DFT results

FeSi-type cobalt monosilicide by r2SCAN => polycrystalline longitudinal elastic wave velocity vl 7.840 km/s, aggregate shear-wave velocity VS 4.391 km/s, θD from elastic constants 664.0 K [expt.: Debye temperature = 510 K (calorimetric)]
TaCu2Al in No. 99 by r2SCAN => lowest zone-center optical phonon frequency (negative if imaginary) 126.5 1/cm